First-principles data

Crystal, Method, Remark, Reaction barrier measured from the adsorbed reactant [eV]
reaction Ta((CH3)3CN)(N(CH3)2)(NH3)* → Ta((CH3)3CN)(N(CH3)2)* + NH3* on N-terminated ε-TaN(10-11), optB88-vdW//rev-vdW-DF2, the same calculation in rev-vdW-DF2 missed its lab check, 0.77